According to HISS, In4Pt6CaSr (No. 191) has a computed E_g of 0.0 eV.
At the HSE06 level, Cu4Pt5Rh (No. 123) shows a computed E_g of 0.0 eV.
According to HSEsol, CoGe2 (cobalt digermanide) (No. 12) has a computed E_g of 0.0 eV. In the lab, CoGe2 (phase not stated) shows a band gap of 0 eV (metallic, no gap).
At the r²SCANh level, CmCl3 (P63/m) shows a computed E_g of 5.3 eV.
At the LDA level, Pt6GeSi2 (No. 69) shows a computed E_g of 0.0 eV.
According to evGW0@r²SCAN, Pb5S2Se2Te (C2/m) (-2.25% uniaxial strain along [010], other dimensions held) has a computed E_g of 0.7 eV.
According to HSE12s, C6H14S5 (C2) (at 3 GPa) has a computed E_g of 4.8 eV.
According to AM05, NaLaIn2I6 (R3) has a computed E_g of 2.5 eV.
At the optB86b-vdW level, Au3Cr (No. 194) (spins parallel) shows a computed E_g of 0.0 eV.
At the HSEsol level, C2H7NS (No. 9) shows a computed E_g of 4.8 eV.
At the PBEsol0 level, BaAg2SiSe2Te2 (Fmm2) (+2% uniaxial strain along [001]) shows a computed E_g of 1.9 eV.
According to PBEsol0, C14H12Br4 (No. 2) (at 1.5 GPa) has a computed E_g of 3.8 eV.